{"compound": "hexagonal BaPtZn", "space_group": "P6_3/mmc, No. 194", "method": "DFT-r2SCAN", "bulk modulus B_0 [GPa]": 58}
{"compound": "orthorhombic LaCo2GaN", "space_group": "Cmcm, No. 63", "method": "DFT-r2SCAN", "bulk modulus B_0 [GPa]": 121}
{"compound": "Sc2ZnGa", "space_group": "Fm-3m", "method": "DFT-r2SCAN", "bulk modulus B_0 [GPa]": 85}
{"compound": "orthorhombic ZrCoCu", "space_group": "Cmcm, No. 63", "method": "DFT-r2SCAN", "bulk modulus B_0 [GPa]": 165}